First-principles data

When the (102) surface of Ti2Ge (Pnma) is calculated with r2SCAN, the surface energy is 2.00 J/m2. When orthorhombic Ra$_2$SiS$_4$ (No. 62) is calculated with r2SCAN, the volume is 28.0 Å³/atom. We ran r2SCAN on a (10-12)-oriented trigonal MnFeGe surface (No. 164) and found that its work function is 4.43 eV. We ran r2SCAN+rVV10 on tetragonal ordered CdTe$_{0.5}$S$_{0.5}$ (No. 115) and found that its density is 5.40 g/cm³, its energy above competing phases is 39 meV/atom and its cohesive energy is 2.67 eV/atom.